Computed values

With r2SCAN meta-GGA, we obtain for MoWS2Se2 (space group P-6m2) (1 + 1 superlattice) a CBM effective mass of 0.63 m_0.